HSE06 on r²SCAN geometries run on amorphous InGaZnO4, Zn atom (bonded to 5 O at 1.94 to 2.33 Å), non-defective cell, melt-quench realization 5 (remark: such values missed their lab check; a learned potential made the glass) finished: ⁶⁷Zn C_Q = -32.7 MHz